Calculated properties

a-In-Zn-O (cation ratio In:Zn = 1:5), Zn atom (neighbours O at 1.96, 2.00, 2.02 and 2.02 Å; nearest metal Zn at 3.07 Å), defect-free, melt-quenched sample 6 / LAK ΔSCF on r2SCAN geometries (remark: not checked against measurements; a learned potential made the glass) / core-electron binding energy shift ΔCEBE of Zn 2p from the Zn mean in the defect-free film -0.06 eV
a-In-Zn-O (cation ratio In:Zn = 5:1), Zn atom (neighbours O at 1.98, 1.98, 2.00 and 2.04 Å; nearest metal In at 3.10 Å; 2.34 Å from the defect) at interstitial H (charge +1; as a hydroxyl; nearest metals Zn at 2.3 Å, Zn at 2.3 Å, In at 2.5 Å, In at 2.6 Å and In at 2.7 Å) / r2SCAN ΔSCF (remark: not checked against measurements; a learned potential made the glass; without the cell's charged background, about 0.2 eV higher per unit of positive charge) / core-electron binding energy shift ΔCEBE of Zn 2p from the Zn mean in the defect-free film 0.45 eV
amorphous Al2O3 film on amorphous InGaZnO4, Zn atom (bonded to 4 O at 1.97 to 2.03 Å; 1.9 Å from the defect's centre; 4.1 Å into the amorphous InGaZnO4 from the interface) at an O vacancy (charge +2; 3.9 Å into the amorphous InGaZnO4 from the interface) in a stack / r2SCAN ΔSCF on HSE06 geometries (remark: atoms' shifts narrowly missed their lab check; one small model of the interface; includes a wider rearrangement of the stack; an unsure alignment) / Zn 2p core-level shift (CLS) referenced to the same atom in the defect-free cell 0.14 eV
a-In-Zn-O (cation ratio In:Zn = 1:3), Zn atom (with a share of the trapped electrons; neighbours O at 1.94 and 2.10 Å; H at 1.89 Å; nearest metal Zn at 2.47 Å; 1.53 Å from the defect) at an O vacancy holding one H (charge -1; as H on metal; the missing O was bonded to 1 In and 3 Zn; nearest metals Zn at 1.5 Å, Zn at 1.9 Å, In at 2.2 Å, Zn at 2.7 Å and Zn at 2.9 Å) / LAK ΔSCF on r2SCAN geometries (remark: not checked against measurements; a learned potential made the glass; it may ionize in a larger cell; metals trap two of the electrons, and in HSE06 such forms are almost never as stable as charge +1; without the cell's charged background, about 0.2 eV higher per unit of positive charge) / core-electron binding energy shift ΔCEBE of Zn 2p from the Zn mean in the defect-free film 0.19 eV
a-Ga-Zn-O (cation ratio Ga:Zn = 1:1), Zn atom (with a share of the trapped electrons; neighbours O at 1.94, 1.94 and 2.03 Å; nearest metal Ga at 2.36 Å; 5.75 Å from the defect) at interstitial H (charge -1; as a hydroxyl; nearest metals Ga at 2.4 Å, Zn at 2.5 Å, Zn at 2.5 Å, Ga at 2.8 Å and Ga at 3.0 Å) / HSE06 ΔSCF on r2SCAN geometries (remark: not checked against measurements; a learned potential made the glass; metals trap two of the electrons; without the cell's charged background, about 0.2 eV higher per unit of positive charge) / core-electron binding energy shift ΔCEBE of Zn 2p from the Zn mean in the defect-free film -0.76 eV
amorphous In-Ga-Zn-O (In:Ga:Zn = 1:1:4), Zn atom (neighbours O at 1.94, 2.00, 2.09 and 2.20 Å; H at 1.81 Å; nearest metal Zn at 2.82 Å; 1.81 Å from the defect) at interstitial H (charge -1; as H on metal; nearest metals Zn at 1.8 Å, Ga at 1.8 Å, Zn at 2.2 Å, Zn at 2.5 Å and Zn at 2.7 Å) / LAK ΔSCF on r2SCAN geometries (remark: not checked against measurements; a learned potential made the glass; usually not the lowest form at this charge; without the cell's charged background, about 0.2 eV higher per unit of positive charge) / core-electron binding energy shift ΔCEBE of Zn 2p from the Zn mean in the defect-free film 0.13 eV
amorphous In-Ga-Zn-O (In:Ga:Zn = 2:1:3), Zn atom (neighbours O at 1.91, 1.93, 1.99 and 2.01 Å; nearest metal Zn at 2.95 Å; 3.49 Å from the defect) at an O vacancy (charge +2; the missing O was bonded to 2 In and 2 Zn; nearest metals Zn at 1.8 Å, In at 2.6 Å, Zn at 2.6 Å, In at 2.7 Å and In at 3.4 Å) / LAK ΔSCF on r2SCAN geometries (remark: not checked against measurements; a learned potential made the glass; includes a lasting rearrangement of the glass; without the cell's charged background, about 0.2 eV higher per unit of positive charge) / core-electron binding energy shift ΔCEBE of Zn 2p from the Zn mean in the defect-free film -0.58 eV
a-Ga-Zn-O (cation ratio Ga:Zn = 1:5), Zn atom (neighbours O at 1.91, 1.99 and 2.05 Å; H at 1.69 Å; nearest metal Ga at 2.89 Å; 1.69 Å from the defect) at an O vacancy holding one H (charge -1; as H on metal; the missing O was bonded to 1 Ga and 3 Zn; nearest metals Ga at 1.6 Å, Zn at 1.7 Å, Zn at 2.1 Å, Zn at 2.2 Å and Zn at 3.0 Å) / HSE06 ΔSCF on r2SCAN geometries (remark: not checked against measurements; a learned potential made the glass; it may ionize in a larger cell; metals trap two of the electrons, and in HSE06 such forms are almost never as stable as charge +1; without the cell's charged background, about 0.2 eV higher per unit of positive charge) / core-electron binding energy shift ΔCEBE of Zn 2p from the Zn mean in the defect-free film 0.23 eV
amorphous In-Ga-Zn oxide (In:Ga:Zn = 1:1:2), Zn atom (neighbours O at 1.93, 1.97 and 2.01 Å; H at 1.65 Å; nearest metal Zn at 2.77 Å; 1.65 Å from the defect) at interstitial H (charge -1; as H on metal; nearest metals Zn at 1.6 Å, Ga at 1.7 Å, Ga at 3.5 Å, In at 3.5 Å and In at 3.6 Å) / r2SCAN ΔSCF (remark: not checked against measurements; a learned potential made the glass; usually not the lowest form at this charge; without the cell's charged background, about 0.2 eV higher per unit of positive charge) / core-electron binding energy shift ΔCEBE of Zn 2p from the Zn mean in the defect-free film -0.15 eV
reduced-density amorphous InGaZnO4 (ρ = 4.75 g cm⁻³), Zn atom (neighbours O at 1.93, 1.96, 2.08 and 2.14 Å; nearest metal In at 3.08 Å; 1.91 Å from the defect) at an O vacancy (charge +2; the missing O was bonded to 1 In, 1 Ga and 2 Zn; nearest metals Zn at 1.9 Å, Ga at 2.2 Å, In at 2.6 Å, Zn at 2.7 Å and Zn at 3.0 Å) / HSE06 ΔSCF on r2SCAN geometries (remark: not checked against measurements; a learned potential made the glass; includes a lasting rearrangement of the glass; without the cell's charged background, about 0.2 eV higher per unit of positive charge) / core-electron binding energy shift ΔCEBE of Zn 2p from the Zn mean in the defect-free film 0.04 eV
amorphous In-Ga-Zn oxide (In:Ga:Zn = 3:1:2), Zn atom (neighbours O at 2.00, 2.03, 2.07, 2.08 and 2.08 Å; nearest metal Zn at 2.95 Å; 2.66 Å from the defect) at interstitial H (charge +1; as a hydroxyl; nearest metals Zn at 2.4 Å, Zn at 2.5 Å, Zn at 2.7 Å, Zn at 2.8 Å and Ga at 3.1 Å) / LAK ΔSCF on r2SCAN geometries (remark: not checked against measurements; a learned potential made the glass; without the cell's charged background, about 0.2 eV higher per unit of positive charge) / core-electron binding energy shift ΔCEBE of Zn 2p from the Zn mean in the defect-free film -0.08 eV
amorphous SiO2 on amorphous InGaZnO4 (model 2), Zn atom (bonded to 4 O at 1.84 to 2.13 Å; 5.4 Å from the defect's centre; 1.7 Å into the amorphous InGaZnO4 from the interface) at an O vacancy with added H (charge +3; 0.3 Å into the amorphous InGaZnO4 from the interface) in a stack / PBEsol ΔSCF on HSE06 geometries (remark: atoms' shifts narrowly missed their lab check; one small model of the interface; includes a wider rearrangement of the stack; atoms move off their sites; the passivant doesn't stay bonded at the defect) / Zn 2p core-level shift (CLS) referenced to the same atom in the defect-free cell 0.66 eV / Zn 2p initial-state shift referenced to the same atom without the defect 0.97 eV / final-state relaxation contribution to the Zn 2p BE shift vs. the same atom with no defect -0.31 eV
amorphous Al2O3 on amorphous InGaZn4O7, Zn atom (bonded to 3 O at 1.88 Å; 2.6 Å from the defect's centre; 2.7 Å into the amorphous InGaZn4O7 from the interface) at an O vacancy (charge +2; 1.4 Å into the amorphous InGaZn4O7 from the interface) in a stack / r2SCAN ΔSCF on HSE06 geometries (remark: atoms' shifts narrowly missed their lab check; one small model of the interface) / Zn 2p core-level shift with respect to the mean binding energy in the interior of a-InGaZn4O7 without the defect 1.07 eV
a-In-Zn-O (cation ratio In:Zn = 2:1), Zn atom (neighbours O at 1.94, 1.95 and 2.01 Å; H at 1.66 Å; nearest metal In at 2.94 Å; 1.66 Å from the defect) at an O vacancy with one H 4.4 Å away (charge -1; as H on metal; the missing O was bonded to 2 In and 2 Zn; the metals nearest to the vacant site are In at 1.8 Å, In at 2.0 Å, Zn at 2.2 Å, Zn at 3.2 Å and In at 3.5 Å) / LAK ΔSCF on r2SCAN geometries (remark: not checked against measurements; a learned potential made the glass; the structure isn't a minimum in HSE06; it may ionize in a larger cell; metals trap two of the electrons, and in HSE06 such forms are almost never as stable as charge +1; without the cell's charged background, about 0.2 eV higher per unit of positive charge) / core-electron binding energy shift ΔCEBE of Zn 2p from the Zn mean in the defect-free film -0.07 eV
a-Ga-Zn-O (cation ratio Ga:Zn = 5:1), Zn atom (neighbours O at 1.86, 1.87, 2.11 and 2.42 Å; nearest metal Ga at 2.81 Å; 2.44 Å from the defect) at an O vacancy (charge +2; the missing O was bonded to 2 Ga and 1 Zn; nearest metals Ga at 1.8 Å, Zn at 2.4 Å, Ga at 2.5 Å, Ga at 3.2 Å and Ga at 3.5 Å) / HSE06 ΔSCF on r2SCAN geometries (remark: not checked against measurements; a learned potential made the glass; without the cell's charged background, about 0.2 eV higher per unit of positive charge) / core-electron binding energy shift ΔCEBE of Zn 2p from the Zn mean in the defect-free film 0.89 eV
amorphous In-Ga-Zn-O (In:Ga:Zn = 5:1:6), nearest metal to an H on metal at an O vacancy holding one H (charge -1; with two electrons trapped on metals) / HSE06 ΔSCF on r2SCAN geometries (remark: not checked against measurements; a learned potential made the glass; without the cell's charged background, about 0.2 eV higher per unit of positive charge; most sites may ionize in a larger cell; some sites aren't minima in HSE06; some sites include a lasting rearrangement of the glass; most sites are probably less stable than at charge +1) / average Zn 2p binding energy shift for 13 sites occupied by Zn, with respect to the Zn average in the defect-free film 0.14 eV / lowest shift in Zn 2p core-electron binding energy (ΔCEBE) among 13 zinc sites, measured from the zinc mean in the defect-free film -0.20 eV / XPS binding-energy shift of Zn 2p from the zinc average in the defect-free film (highest value among 13 sites where the probed atom is Zn) 0.48 eV
amorphous HfO2 film on amorphous In3GaZn2O8, Zn atom (bonded to 3 O at 2.01 to 2.15 Å and 1 In at 2.65 Å; 1.7 Å from the defect's centre; 0.1 Å into the amorphous In3GaZn2O8 from the interface) at an O vacancy (charge 0; 0.4 Å into the amorphous HfO2 from the interface) in a stack / PBEsol ΔSCF on HSE06 geometries (remark: atoms' shifts narrowly missed their lab check; one small model of the interface) / Zn 2p core-level shift with respect to the mean binding energy in the interior of a-In3GaZn2O8 without the defect -0.02 eV / initial-state term of the Zn 2p XPS chemical shift, measured from the mean peak position within the amorphous In3GaZn2O8 layer of the model without the defect 0.52 eV / Zn 2p CLS, screening part (ref. mean line inside defect-free a-In3GaZn2O8) -0.54 eV
amorphous In-Ga-Zn oxide (In:Ga:Zn = 3:2:1), Zn atom (neighbours O at 1.94, 2.00 and 2.09 Å; H at 1.53 Å; nearest metal Ga at 3.02 Å; 1.53 Å from the defect) at an O vacancy holding two H (charge 0; as two H on metals; the missing O was bonded to 1 In, 1 Ga and 1 Zn; nearest metals Ga at 1.8 Å, Zn at 1.9 Å, In at 2.2 Å, Ga at 3.2 Å and Ga at 3.5 Å) / LAK ΔSCF on r2SCAN geometries (remark: not checked against measurements; a learned potential made the glass) / core-electron binding energy shift ΔCEBE of Zn 2p from the Zn mean in the defect-free film 0.14 eV
amorphous HfO2 film on amorphous InGaZn4O7, Zn atom (bonded to 2 O at 1.95 to 1.97 Å and 1 Ga at 2.40 Å; 1.6 Å from the defect's centre; 0.6 Å into the amorphous InGaZn4O7 from the interface) at an O vacancy (charge 0; 2.0 Å into the amorphous InGaZn4O7 from the interface) in a stack / HSE06 ΔSCF (remark: atoms' shifts narrowly missed their lab check; one small model of the interface; includes a wider rearrangement of the stack; atoms move off their sites) / Zn 2p core-level shift with respect to the mean binding energy in the interior of a-InGaZn4O7 without the defect 0.10 eV
amorphous In-Ga-Zn-O (In:Ga:Zn = 4:1:1), metal atom (of those within 4 Å) whose 1s level changes most at an O vacancy (charge +2) / HSE06 ΔSCF on r2SCAN geometries (remark: not checked against measurements; a learned potential made the glass; without the cell's charged background, about 0.2 eV higher per unit of positive charge; some sites include a lasting rearrangement of the glass) / average Zn 2p binding energy shift for 7 sites occupied by Zn, with respect to the Zn average in the defect-free film 0.26 eV / lowest shift in Zn 2p core-electron binding energy (ΔCEBE) among 7 zinc sites, measured from the zinc mean in the defect-free film -0.08 eV / XPS binding-energy shift of Zn 2p from the zinc average in the defect-free film (highest value among 7 sites where the probed atom is Zn) 0.64 eV
amorphous In-Ga-Zn-O (In:Ga:Zn = 3:1:1), Zn atom (neighbours O at 2.03, 2.06, 2.09, 2.12 and 2.22 Å; nearest metal In at 3.07 Å), defect-free, melt-quenched sample 6 / LAK ΔSCF on r2SCAN geometries (remark: not checked against measurements; a learned potential made the glass) / core-electron binding energy shift ΔCEBE of Zn 2p from the Zn mean in the defect-free film 0.18 eV
a-In-Zn-O (cation ratio In:Zn = 1:2), Zn atom (with a share of the trapped electrons; neighbours O at 1.99, 2.03 and 2.13 Å; nearest metal Zn at 2.67 Å; 1.44 Å from the defect) at an O vacancy (charge 0; the missing O was bonded to 4 Zn; nearest metals Zn at 1.4 Å, Zn at 1.6 Å, Zn at 1.7 Å, Zn at 2.3 Å and Zn at 3.1 Å) / HSE06 ΔSCF on r2SCAN geometries (remark: not checked against measurements; a learned potential made the glass) / core-electron binding energy shift ΔCEBE of Zn 2p from the Zn mean in the defect-free film 0.09 eV
amorphous Al2O3 film on amorphous In3GaZn2O8, Zn atom (bonded to 3 O at 1.92 to 2.06 Å, 1 Zn at 2.44 Å and 1 In at 2.95 Å; 1.5 Å from the defect's centre; 5.4 Å into the amorphous In3GaZn2O8 from the interface) at an O vacancy (charge 0; 5.2 Å into the amorphous In3GaZn2O8 from the interface) in a stack / HSE06 ΔSCF (remark: atoms' shifts narrowly missed their lab check; one small model of the interface) / Zn 2p core-level shift (CLS) referenced to the same atom in the defect-free cell 0.00 eV
amorphous In-Ga-Zn-O (In:Ga:Zn = 1:2:1), Zn atom (neighbours O at 2.03, 2.10, 2.11 and 2.13 Å; H at 1.61 Å; nearest metal Zn at 3.09 Å; 1.61 Å from the defect) at an O vacancy holding one H (charge -1; as H on metal; the missing O was bonded to 2 Ga and 1 Zn; nearest metals Ga at 1.4 Å, Ga at 2.1 Å, Zn at 2.6 Å, Ga at 2.9 Å and Ga at 3.1 Å) / r2SCAN ΔSCF (remark: not checked against measurements; a learned potential made the glass; it may ionize in a larger cell; metals trap two of the electrons, and in HSE06 such forms are almost never as stable as charge +1; without the cell's charged background, about 0.2 eV higher per unit of positive charge) / core-electron binding energy shift ΔCEBE of Zn 2p from the Zn mean in the defect-free film -0.44 eV